AlLuLa2O6 (C2/m, monoclinic), -2.4% uniaxial strain along [010] by DFT (PBEsol) -> hole effective mass (harmonic mean over directions) 1.264 mₑ, elastic strain energy 5.270 meV per atom, uniaxial stress σ (positive in tension) -5.449 GPa
SnHfO4 (Cmmm, orthorhombic), -1.2% uniaxial strain along [100] by PET-OMAD-S (machine-learned potential) (remark: without LO-TO splitting) -> ω_max(Γ) 761 cm-1
ZnHgCd2S4 (Cm, monoclinic) by DFT (PBEsol) -> E_f -0.50 eV atom⁻¹
Ni2GeSi (Pmn21, orthorhombic), +2% uniaxial strain along [100] by DFT (PBE) -> unit cell dimension a 3.459 Å, lattice parameter b 5.292 Å, unit cell dimension c 5.697 Å, density ρ 6.946 g/cm³, average nearest-neighbor distance 2.323 Å, shortest bond length from Ge to its first coordination sphere 2.366 Å
Pb2MgSeTe2 (P-3m1) by HSEsol -> calculated electronic band gap 0.85 eV
MoN (P63/mmc, hexagonal), -1.6% biaxial strain in the (10-10) plane by r2SCAN meta-GGA -> N(E) within ~0.2 eV of EF 0.358 states/eV per atom
GaP, sheet by DFT-LDA -> IP 5.55 eV
BiInCu2Au2 (I4mm, tetragonal) by r2SCAN meta-GGA -> density ρ 12.31 g/cm³, average nearest-neighbor distance 2.699 Å, unit cell dimension a 4.181 Å, unit cell dimension c 13.04 Å, average Bi-site bond length (9 nearest neighbors) 2.960 Å